When a pair made of a Be-for-Al substitution and a vacancy on the N sublattice in aluminum nitride (net spin 1 μB at charge +1 and 0 μB at charge 0) is calculated with HISS (remark: this method missed its lab check), the transition level above valence band (+1/0) is 2.30 eV and the transition level below conduction band (+1/0) is 4.31 eV. When a S-for-O substitution in zinc oxide (charge +1, spin 1/2, about C1 symmetry, nucleus: Zn with 3 O at 1.93 to 1.94 Å and 1 S at 2.28 Å, 2.28 Å from the atom with the most spin, the lower in isotropic coupling's size of 2 such) is calculated with HSE06 hybrid DFT (remark: this charge is never the stable one; not fully relaxed; probably depends on the cell's size; sensitive to the k-mesh; the isotropic part lacks core polarization), the principal ⁶⁷Zn hyperfine value (smallest in size) is -16.3 MHz, the principal ⁶⁷Zn hyperfine value (middle in size) is -25.5 MHz and the principal ⁶⁷Zn hyperfine value (largest in size) is -30.8 MHz. When a vacancy of P next to interstitial H in zinc-blende InP (space group F-43m) (charge +1, spin 1/2, about Cs symmetry, nucleus: In with 3 P at 2.56 to 2.60 Å, with the most spin) is calculated with HSE06 hybrid DFT (remark: this charge is never the stable one; the isotropic part lacks core polarization), the isotropic ¹¹⁵In hyperfine coupling a is 2667 MHz and the axial ¹¹⁵In hyperfine coupling b (A∥ = a + 2b) is 120 MHz. We ran r²SCAN molecular dynamics on one impact of a neutral 25 eV Ar atom on bare Si(100) p(2x2) slab with tilted dimers (incident at 75° from the normal, on a line that passes 1.56 Å from Si at the top and 1.55 Å from Si 0.7 Å below the top, slab at 0 K, depths below the host's highest atom, negative above it) (remark: one trajectory, not a mean) and found that its gain in potential energy (at 180.9 fs) is 2.89 eV and its gain in potential energy (at 223.4 fs) is 2.35 eV. When a free-standing (111) film of 6 cation layers cut from monoclinic (P21/c) Hf0.5Zr0.5O2 (Hf and Zr in alternate planes, bare, doped with 2 La for Hf and 1 O vacancy per 49 Å² cell, dopants in the second cation layer) is calculated with LDA on r²SCAN+rVV10 geometries (remark: not checked against measurements), the solution energy (taking up hexagonal La2O3 and giving off monoclinic HfO2) is 0.066 eV per La and the change on doping in the vacuum-level step (face near the dopants minus far face) is -0.66 eV. When the band of the symmetric N-C stretch of CH3 bonded to N (4 modes per cell) at the reacting site after the step Hf(NMe2)4 → Hf(NMe2)3* + NMe2* on ruthenium(0001) carrying a quarter monolayer of oxygen in hcp hollows, (2×2) (1.0 nm² cell) is calculated with rev-vdW-DF2 (remark: the product may have lower forms), the mean length of the stretching bonds is 1.465 Å. We ran r2SCAN meta-GGA on hydrogen impurity diffusion along the Σ7 [-111](321) STGB of FCC iridium (remark: this method missed its lab check) and found that its energy of the substitutional H above the most stable state of H there is 0.86 eV and its energy of the interstitial H above the most stable state of H there is 0.00 eV. When the splitting of surface-bound CH3NH into surface-bound CH3N and one hydrogen adatom on the molybdenum/silicon-terminated (110) face of tetragonal MoSi2 is calculated with harmonic transition-state theory on optB88-vdW//rev-vdW-DF2 (remark: the same calculation in rev-vdW-DF2 missed its lab check on barriers), the log10 of the forward rate constant in s⁻¹ (200 °C) is 3.9, the log10 of the forward rate constant in s⁻¹ (300 °C) is 5.6, the log10 of the forward rate constant in s⁻¹ (400 °C) is 6.8 and the log10 of the backward rate constant in s⁻¹ (300 °C, per site at unit coverages) is -0.6. We ran HSE06 hybrid DFT on an N vacancy with added F near the interface of SiO2 on the polar faces of GaN (3.9 Å into the GaN from interface 1, the Ga face, (0001), of GaN against SiO2) (remark: one site in one model) and found that its net spin moment (charge state +1) is 1 μB, its length of the F atom's shortest bond, to Ga (charge state +1) is 2.014 Å, its intrinsic atomic orbital (IAO) charge of the F atom (charge state +1) is -0.43 e and its largest Hirshfeld spin of one atom, on Ga (charge state +1) is 0.32 μB. We ran HSE06 hybrid DFT on a pair made of a Cd-for-Ga substitution and a Mn-for-Ga substitution in gallium nitride (charge -1, spin 2, about Cs symmetry, nucleus: N with 1 Mn at 1.87 Å, 2 Ga at 1.90 Å and 1 Cd at 2.22 Å, 1.87 Å from the atom with the most spin) (remark: the sign means little, as η is near 1) and found that its quadrupole coupling eQVzz/h of ¹⁴N is 1.29 MHz and its field-gradient asymmetry η is 0.95. We ran DFT (PBEsol) on the band of the umbrella of CH3 bonded to N (2 modes per cell) at the reacting site before the step (O)2Hf(NEtMe)2* + H2O → (O)2Hf(NEtMe)(OH)* + HNEtMe (earlier: Hf(NEtMe)4 binds at O-H and loses NEtMe as HNEtMe, then the grafted group loses NEtMe as HNEtMe to another O-H) on SiO2 (amorphous, surface OH: 4.1 nm⁻²) (1.5 nm² cell) (remark: such values missed their lab check in r2SCAN+rVV10; one small patch, and a learned potential made the glass) and found that its harmonic wavenumber (intensity-weighted mean) is 1373 cm-1. When an Ag-for-Ga substitution in CuAu-I ordered In0.5Ga0.5As (space group P-4m2) (In and Ga in alternate (001) planes (the real alloy is mostly random), charge 0, atom: As with 1 Ga at 2.42 Å, 1 Ag at 2.56 Å and 2 In at 2.61 Å, 2.6 Å from the defect) is calculated with r²SCAN ΔSCF (remark: such values missed their lab check; the ground state's spin is unsure; one k-point can split like atoms by about 0.3 eV; less sure, as charge may have moved towards the hole), the core-level As 3d binding-energy shift (relative to the perfect crystal) is -0.46 eV and the final-state (screening) part of the As 3d shift (relative to the perfect crystal) is -0.21 eV. We ran r²SCAN ΔSCF on an O atom (neighbours Ga at 1.88 Å (which has 5 O), In at 2.16 Å (5 O), In at 2.20 Å (5 O), Ga at 2.20 Å (5 O); 1.39 Å from the defect) at an O vacancy (charge 0; the missing O was bonded to 2 In and 2 Ga; nearest metals In at 1.8 Å, Ga at 2.1 Å, Ga at 2.1 Å, In at 2.6 Å and Ga at 3.3 Å) in a-InGaO (In:Ga = 1:2) (remark: not checked against measurements; a learned potential made the glass) and found that its core-level O 1s binding-energy shift (relative to its element's mean in the defect-free film) is 0.20 eV. When Ru at an interstitial site in zircon-type ZrSiO4 (in the lowest form on its migration path) is calculated with HSE06 hybrid DFT (remark: a rival form or path lies close; the supercell may bias an open shell's anisotropy; not checked against measurements), the lowest principal value of the elastic dipole (positive if it expands the crystal) (charge +1, Fermi level at the valence band top) is 7.1 eV, the middle principal value of the elastic dipole (positive if it expands the crystal) (charge +1, Fermi level at the valence band top) is 12.5 eV and the highest principal value of the elastic dipole (positive if it expands the crystal) (charge +1, Fermi level at the valence band top) is 17.6 eV. When an O atom (bonded to 2 Ga and 1 Zn; 2.86 Å from the defect) at an O vacancy with one H 3.4 Å away (charge +1; as H on metal; the missing O was bonded to 2 Ga and 1 Zn; the metals nearest to the vacant site are Ga at 1.7 Å, Ga at 2.0 Å, Zn at 2.1 Å, Ga at 3.3 Å and Zn at 3.4 Å) in amorphous Ga-Zn oxide (Ga:Zn = 2:1) is calculated with r2SCAN meta-GGA (remark: such values missed their lab check; a learned potential made the glass; the sign means little, as η is near 1), the quadrupole coupling C_Q of ¹⁷O is -4.43 MHz and the field-gradient asymmetry η is 0.93. We ran ωB97M-V with measured sublimation enthalpies on the reaction W(C6H6)2(g) + 6 H2O(g) → W(s) + C6H6(g) + 6 CO(g) + 9 H2(g) (remark: this method missed its lab check) and found that its reaction enthalpy at 298 K is 4.68 eV.